DFT results

Pt4Ge (space group Cmcm) was studied in r2SCAN, where its formation energy per atom equals -0.09 eV/atom.